CeCuIn (P-62m, hexagonal) / DFT (r2SCAN) / EFG tensor eigenvalue Vzz for In: 6.84 ×10²¹ V/m² / asymmetry parameter of the electric field gradient at In: 0.17 / abs(CQ) for In: 128 MHz / highest pure quadrupole resonance frequency of indium: 21.2 MHz
Ba2Au6GaBi (C2/m, monoclinic) / DFT (r2SCAN) / EFG tensor eigenvalue Vzz for Ba: 2.28 ×10²¹ V/m² / asymmetry parameter of the electric field gradient at Ba: 0.65 / abs(CQ) for Ba: 13.0 MHz / highest pure quadrupole resonance frequency of barium: 6.94 MHz / EFG tensor eigenvalue Vzz for Ga: 6.22 ×10²¹ V/m² / asymmetry parameter of the electric field gradient at Ga: 0.61
C4H12N2O9SU (C2/m, monoclinic) / r²SCAN+rVV10 / EFG tensor eigenvalue Vzz for U: 101 ×10²¹ V/m² / asymmetry parameter of the electric field gradient at U: 0.10 / EFG tensor eigenvalue Vzz for S: -3.64 ×10²¹ V/m² / asymmetry parameter of the electric field gradient at S: 0.06 / abs(CQ) for S: 6.11 MHz / highest pure quadrupole resonance frequency of sulfur: 3.06 MHz
ZrTe2S6 (C2/m, monoclinic) / r²SCAN+rVV10 / EFG tensor eigenvalue Vzz for Zr: -2.48 ×10²¹ V/m² / asymmetry parameter of the electric field gradient at Zr: 0.73 / abs(CQ) for Zr: 10.5 MHz / highest pure quadrupole resonance frequency of zirconium: 2.92 MHz / EFG tensor eigenvalue Vzz for Te: 3.10 ×10²¹ V/m² / asymmetry parameter of the electric field gradient at Te: 0.14
Ta2SiH (I4/mcm, tetragonal) / DFT (r2SCAN) / EFG tensor eigenvalue Vzz for H: 0.09 ×10²¹ V/m² / asymmetry parameter of the electric field gradient at H: 0.00 / abs(CQ) for H: 0.0065 MHz / highest pure quadrupole resonance frequency of hydrogen: 0.0048 MHz
Cs3In2Sb3 (Cmcm, orthorhombic) / r²SCAN+rVV10 / EFG tensor eigenvalue Vzz for In: 3.39 ×10²¹ V/m² / asymmetry parameter of the electric field gradient at In: 0.75 / abs(CQ) for In: 63.3 MHz / highest pure quadrupole resonance frequency of indium: 10.1 MHz
CaTa2Ru3 (P4/mmm, tetragonal) / DFT (r2SCAN) / EFG tensor eigenvalue Vzz for Ca: -1.30 ×10²¹ V/m² / asymmetry parameter of the electric field gradient at Ca: 0.00 / abs(CQ) for Ca: 1.29 MHz / highest pure quadrupole resonance frequency of calcium: 0.276 MHz / EFG tensor eigenvalue Vzz for Ta: 4.09 ×10²¹ V/m² / asymmetry parameter of the electric field gradient at Ta: 0.00
Ca2RhPtSn4 (Amm2, orthorhombic) / DFT (r2SCAN) / EFG tensor eigenvalue Vzz for Rh: -3.25 ×10²¹ V/m² / asymmetry parameter of the electric field gradient at Rh: 0.91
TlLa2IO8 (C2/m) / DFT (r2SCAN) / EFG tensor eigenvalue Vzz for Tl: -74.7 ×10²¹ V/m² / asymmetry parameter of the electric field gradient at Tl: 0.39 / EFG tensor eigenvalue Vzz for La: -12.8 ×10²¹ V/m² / asymmetry parameter of the electric field gradient at La: 0.44 / abs(CQ) for La: 63.6 MHz / highest pure quadrupole resonance frequency of lanthanum: 13.4 MHz
BaIn6Ga2 (P4/mmm, tetragonal) / DFT (r2SCAN) / EFG tensor eigenvalue Vzz for Ba: 3.96 ×10²¹ V/m² / asymmetry parameter of the electric field gradient at Ba: 0.00 / abs(CQ) for Ba: 22.6 MHz / highest pure quadrupole resonance frequency of barium: 11.3 MHz / EFG tensor eigenvalue Vzz for Ga: -0.27 ×10²¹ V/m² / asymmetry parameter of the electric field gradient at Ga: 0.00
YScAl2 (P4/mmm, tetragonal) / DFT (r2SCAN) / EFG tensor eigenvalue Vzz for Al: 0.36 ×10²¹ V/m² / asymmetry parameter of the electric field gradient at Al: 0.69 / abs(CQ) for Al: 1.28 MHz / highest pure quadrupole resonance frequency of aluminum: 0.356 MHz
C13H15Cl2NO (P21) / r²SCAN+rVV10 / EFG tensor eigenvalue Vzz for O: -14.2 ×10²¹ V/m² / asymmetry parameter of the electric field gradient at O: 0.40 / abs(CQ) for O: 8.81 MHz / highest pure quadrupole resonance frequency of oxygen: 2.57 MHz / EFG tensor eigenvalue Vzz for N: -6.89 ×10²¹ V/m² / asymmetry parameter of the electric field gradient at N: 0.27
Y2Zr3Rh4 (P2_1/c, monoclinic) / DFT (r2SCAN) / EFG tensor eigenvalue Vzz for Y: 4.03 ×10²¹ V/m² / asymmetry parameter of the electric field gradient at Y: 0.19
Mg6IrIn2 (P-62m, hexagonal) / DFT (r2SCAN) / EFG tensor eigenvalue Vzz for In: 12.4 ×10²¹ V/m² / asymmetry parameter of the electric field gradient at In: 0.00 / abs(CQ) for In: 231 MHz / highest pure quadrupole resonance frequency of indium: 38.4 MHz
Er3CuSiS7 (P6_3, hexagonal) / DFT (r2SCAN) / EFG tensor eigenvalue Vzz for Cu: 9.48 ×10²¹ V/m² / asymmetry parameter of the electric field gradient at Cu: 0.00 / abs(CQ) for Cu: 50.5 MHz / highest pure quadrupole resonance frequency of copper: 25.2 MHz / EFG tensor eigenvalue Vzz for Si: -0.85 ×10²¹ V/m² / asymmetry parameter of the electric field gradient at Si: 0.00
Mn2Am2O7 (Fd-3m) / r²SCAN+U / EFG tensor eigenvalue Vzz for Mn: 2.35 ×10²¹ V/m² / asymmetry parameter of the electric field gradient at Mn: 0.00 / abs(CQ) for Mn: 18.7 MHz / highest pure quadrupole resonance frequency of manganese: 5.62 MHz
K3In2RhO6 (C2/m) / DFT (r2SCAN) / EFG tensor eigenvalue Vzz for In: 8.19 ×10²¹ V/m² / asymmetry parameter of the electric field gradient at In: 0.01 / abs(CQ) for In: 153 MHz / highest pure quadrupole resonance frequency of indium: 25.5 MHz / EFG tensor eigenvalue Vzz for Rh: -2.78 ×10²¹ V/m² / asymmetry parameter of the electric field gradient at Rh: 0.01
Sr2PdZnN (P2_1/m, monoclinic) / DFT (r2SCAN) / EFG tensor eigenvalue Vzz for Zn: -13.7 ×10²¹ V/m² / asymmetry parameter of the electric field gradient at Zn: 0.74 / abs(CQ) for Zn: 40.5 MHz / highest pure quadrupole resonance frequency of zinc: 11.2 MHz / EFG tensor eigenvalue Vzz for N: 2.21 ×10²¹ V/m² / asymmetry parameter of the electric field gradient at N: 0.48
Na4PoSe (P4/mmm, tetragonal) / r²SCAN+rVV10 / EFG tensor eigenvalue Vzz for Na: -0.174 ×10²¹ V/m² / asymmetry parameter of the electric field gradient at Na: 0.92 / abs(CQ) for Na: 0.436 MHz / highest pure quadrupole resonance frequency of sodium: 0.247 MHz / EFG tensor eigenvalue Vzz for Po: 14.0 ×10²¹ V/m² / asymmetry parameter of the electric field gradient at Po: 0.00
YScBiSe (R3m, rhombohedral) / r²SCAN+rVV10 / EFG tensor eigenvalue Vzz for Y: -1.62 ×10²¹ V/m² / asymmetry parameter of the electric field gradient at Y: 0.00 / EFG tensor eigenvalue Vzz for Sc: -0.72 ×10²¹ V/m² / asymmetry parameter of the electric field gradient at Sc: 0.00 / abs(CQ) for Sc: 3.81 MHz / highest pure quadrupole resonance frequency of scandium: 0.815 MHz
TiRhPdGe (I-4m2, tetragonal) / DFT (r2SCAN) / EFG tensor eigenvalue Vzz for Pd: 3.03 ×10²¹ V/m² / asymmetry parameter of the electric field gradient at Pd: 0.00 / abs(CQ) for Pd: 48.4 MHz / highest pure quadrupole resonance frequency of palladium: 14.5 MHz / EFG tensor eigenvalue Vzz for Ge: 7.20 ×10²¹ V/m² / asymmetry parameter of the electric field gradient at Ge: 0.01
Tb7RhI12 (R-3, rhombohedral) / r²SCAN+rVV10 / EFG tensor eigenvalue Vzz for Rh: -2.06 ×10²¹ V/m² / asymmetry parameter of the electric field gradient at Rh: 0.00
C6H10BaNiO11 (Cc) / r²SCAN+U+rVV10 / EFG tensor eigenvalue Vzz for Ba: -4.59 ×10²¹ V/m² / asymmetry parameter of the electric field gradient at Ba: 0.77 / abs(CQ) for Ba: 26.2 MHz / highest pure quadrupole resonance frequency of barium: 14.3 MHz / EFG tensor eigenvalue Vzz for Ni: -1.44 ×10²¹ V/m² / asymmetry parameter of the electric field gradient at Ni: 0.76
Ca2CuP (P2_1/m, monoclinic) / DFT (r2SCAN) / EFG tensor eigenvalue Vzz for Cu: 11.0 ×10²¹ V/m² / asymmetry parameter of the electric field gradient at Cu: 0.31 / abs(CQ) for Cu: 58.4 MHz / highest pure quadrupole resonance frequency of copper: 29.7 MHz / EFG tensor eigenvalue Vzz for P: -0.84 ×10²¹ V/m² / asymmetry parameter of the electric field gradient at P: 0.41